Computed values

1T-platinum(IV) selenide (P-3m1, no. 164) ((0001) plane strained biaxially by +3%) was studied in PBE+D3(BJ), where its DOS near E_F (about ±0.2 eV) equals 0.251 states/eV per atom, its total energy per atom referenced to zero strain equals 20.72 meV atom⁻¹ and its average in-plane stress (σ_xx + σ_yy)/2 (tensile > 0) equals 5.518 GPa.
A free-standing 2D crystal of Bi2Te3 (bismuth(III) telluride) was studied in DFT (PBE), where its electron affinity χ equals 4.5 eV.